First-principles data

DFT-LDA gives Hf2 N4 Ti1 V1 (space group Cmmm) (+2% (001) biaxial strain, out-of-plane dimension fixed) a magnetic moment of 0.11 Bohr magnetons per atom. SevenNet-l3i5 (machine-learned potential) gives RbCuTiN2 (space group P-4m2) a formation energy of -0.47 eV per atom. GFN1-xTB (tight binding) predicts that C1 Ge7 Si8 (space group Amm2) (uniaxial ε_[100] = +2%, ε<sub>⊥</sub> = 0) has an energy relative to the unstrained structure of 3.484 meV per atom and a uniaxial normal stress (compression negative) of 2.540 GPa. optB88-vdW gives cubic niobium nitride a formation energy of -1.22 eV per atom. As measured, NbN (phase not stated) has a formation enthalpy of -56.2 kcal/mol (298 K). GGA-PBEsol predicts that Al2 Nb1 Ru4 Ti1 (space group R-3m) (remark: doubtful: it includes the strain energy of another functional's geometry) has a formation energy of -0.66 eV per atom. GGA-PBEsol predicts that lead zirconate (space group Pm-3m) (in the unit cell of PbTiO<sub>3</sub>) has a mean NN distance of 2.121 Å and a ⟨d<sub>NN</sub>⟩ (Zr site, 6-fold coordination) of 1.959 Å. GGA-PBE gives Co1 Fe1 Mn1 (space group I4mm) (under uniaxial strain of +2% in the [100] direction) a magnetic moment of 2.06 Bohr magnetons per atom. GGA-PBEsol predicts that Fe1 Mn1 O6 Sb2 (space group R3) has an average volume per atom of 12.0 Å^3/atom. MACE-MPA-0 (machine-learned potential) gives Hf1 O6 Ru1 Sr2 (space group P4/mmm) a VRH shear modulus G of 78.26 GPa, an E<sub>VRH</sub> of 202.4 GPa, a Poisson's ratio from the Hill-averaged bulk and shear moduli of 0.293, a polycrystalline longitudinal sound velocity of 6.277 km s⁻¹, an isotropic aggregate V<sub>S</sub> of 3.395 km s⁻¹ and an elastic-constant Debye temperature T<sub>D</sub> of 474.1 K. GGA-PBEsol gives O4 Si1 Sn1 (space group Cmmm) ((100)-plane biaxial strain: -1.5%) an energy relative to the unstrained structure of 8.051 meV per atom and an average in-plane normal stress (+ tensile, − compressive) of -8.478 GPa. GGA-PBE gives Ge1 Ni2 Pt2 Si3 (space group P4mm) ((001)-plane biaxial strain: +1%) a calculated electronic band gap of 0.00 eV. rSCAN gives cubic perovskite potassium zinc fluoride an electron effective mass m* of 0.46 m0. DFT-LDA predicts that Ca4 Cd1 Li2 Zn1 (space group R-3m) ((0001)-plane biaxial strain: +3%) has an average volume per atom of 26.1 Å^3/atom. GGA-PBEsol predicts that a 2D form of Bi2 Ge1 Te4 (remark: doubtful: the gap is so narrow that the bands may be inverted) has an electron effective mass m* of 0.08 m0. PET-MAD-S 1.6 (machine-learned potential) predicts that TaNb2N3 (space group Cm) has an average volume per atom of 10.9 Å^3/atom. DFT-LDA predicts that Cu3 O4 Pb1 (space group Cm) (in the unit cell of Sn<sub>3</sub>PbO<sub>4</sub>) has a density of electronic states g(E) within roughly 0.2 eV on either side of the Fermi level of 0.852 states/eV per atom and a largest single-site spin moment (m<sub>max</sub>) of 0.032 μB.